* HfPt2S6 in R-3, sheet, 3 layers: HISS+SOC electron affinity 4.39 eV
* NaRhS2(11-20) in P-3m1, #164, 9.0 Å slab: LDA electron affinity 4.69 eV
* LaBiO2Se(010) in P2_1/m, #11, 6.1 Å slab: PBEsol electron affinity 2.36 eV
* ordered In0.6Al0.4Sb(100) in Imm2, #44, 6.8 Å slab: HSE06 electron affinity 4.42 eV
* palladium tetrafluoride(100) in Fdd2, #43, 13.8 Å slab: PBEsol electron affinity 8.56 eV
* RhClI2 in C2/m, sheet, 1 layer: HSE06+D3 electron affinity 4.09 eV
* tetragonal antiperovskite Li2HOCl, ultrathin sheet, 2L: r2SCAN+rVV10 (remark: doubtful) electron affinity 8.21 eV
* BaCaCdPAs(110) in Cmc2_1, #36, 12.7 Å slab: HSE12s electron affinity 1.85 eV